- tetragonal BaSr$_2$Mn$_4$Hg$_2$As$_4$ [I4/mmm, no. 139]: DFT (r2SCAN) cell volume per atom 23.9 A^3/atom
- MoRh2Cu [I-4m2]: DFT (r2SCAN) cell volume per atom 13.6 A^3/atom
- RuNbO5 [P21/c]: r2SCAN+rVV10 cell volume per atom 11.1 A^3/atom
- BiCo2GaO5 [P-1]: r2SCAN+U+rVV10 cell volume per atom 11.9 A^3/atom
- rhombohedral Cu$_2$FeGa$_3$O$_7$ [R3m, no. 160]: r2SCAN+U+rVV10 cell volume per atom 10.9 A^3/atom
- trigonal Mg$_2$InC [P3m1, no. 156]: DFT (r2SCAN) cell volume per atom 19.5 A^3/atom
- hexagonal TaCo$_2$As$_3$ [P6$_3$/mmc, no. 194]: r2SCAN+rVV10 cell volume per atom 14.7 A^3/atom
- trigonal Al$_2$WO$_6$ [P-31m, no. 162]: hybrid DFT (HSE06) cell volume per atom 9.2 A^3/atom